Computed values

clean (0001)-oriented α-Al<sub>2</sub>O<sub>3</sub> surface, surface Al atom (bonded to 5 O; 1.4 Å below the adsorbate-free surface's top heavy atom) beside reacted Ta(NMe2)5 (split into C8H24N4Ta (on Al and O) and C2H6N (on Al)), adsorbed at a surface density of 0.73 × 10¹⁴ per cm²; HSE06 ΔSCF on r²SCAN+rVV10 geometries (remark: its lab check passed, but had no case like this; its calibration, in a metal, may not carry over; other products may be lower); Al 2p3/2 binding energy (referenced to the vacuum level of the adsorbate-free surface, calibrated to one measured line) 78.52 eV